crystal  symmetry  method  remark  formation enthalpy [eV/atom]  expt.
rhombohedral CaZrO<sub>3</sub> (calcium zirconium oxide)  No. 161  LAK  doubtful: it includes the strain energy of another functional's geometry  -3.65  CaZrO3 (perovskite, Pnma): formation enthalpy -1766.9 kJ/mol, or -3.6625 eV/atom (298.15 K)
monoclinic Pb<sub>3</sub>Sn<sub>3</sub>Se<sub>2</sub>Te<sub>4</sub>  No. 12  optB86b-vdW  doubtful: it includes the strain energy of another functional's geometry  -0.40  -